DFT results

Compound & Symmetry & System & Method & Remark & a_iso(²⁷Al) [MHz] & b(²⁷Al) = (A∥ − A_iso)/2 [MHz] \\
\hline
α-Al2O3 & R-3c & N–N complex (N_O–N_O), charge -1, spin 1/2, about C1 symmetry, nucleus: Al with 5 O at 1.87 to 2.01 Å and 1 N at 1.98 Å, 1.98 Å from the atom with the most spin & r²SCAN on HSE06 geometries & the isotropic part lacks core polarization & 3.00 & 2.35 \\